RPBE//r2SCAN+rVV10 predicts that the etch step (*O)3Si(NH2) + HCl(g) → (*O)3SiCl + NH3(g) (HCl replacing NH2) on NH2-terminated α-cristobalite SiO2(101) at 4.9 NH2 nm⁻² (simulation box with 1.63 nm² in-plane area) (remark: r2SCAN+rVV10 missed its lab check on barriers; a higher saddle may lie on the way; a lower path may exist; the saddle covers only a later part of the step; the surface is metastable, as it has a lower form) has a saddle-point energy relative to the separated-reactant asymptote of 0.97 eV. PBE0-D3(BJ) on r2SCAN+rVV10 geometries predicts that the reaction In-O + NH3 → In-NH2 + H-O of one molecule with one In-O bond in InGaZnO4 with an amorphous structure (site-averaged over 3 representative bonds) (remark: barely checked against measurements; a learned potential made the glass; probably about 0.2 eV too low, to judge by coupled cluster on molecules; the search is unsure in glasses with a metal; at some sites the attacked bond doesn't fully break) has a transition state energy ETS (referenced to the free gas and pristine glass) of 2.06 eV. rev-vdW-DF2//r2SCAN+rVV10 predicts that the etch step Cl(g) → Cl (on its neighbour Si), with none of the surface's bonds parted (the first reaction of Cl• near the Si-Si back bond of (*Si)2(*SiCl)SiCl; doped with As; As in place of a subsurface Si, two bonds from the site) on dimer-reconstructed Si(100)-(2×1) surface with each dimer atom capped by one Cl (periodic surface cell, 1.18 nm² in area) (remark: r2SCAN+rVV10 missed its lab check on barriers; a lower path may exist; another bond may react more easily; semilocal DFT tends to lower or remove radicals' barriers; the etchant has already bound at the start; the saddle may be that of another motion; without the halogen atom's spin-orbit coupling) has a saddle-point energy relative to the separated reactants of -2.67 eV.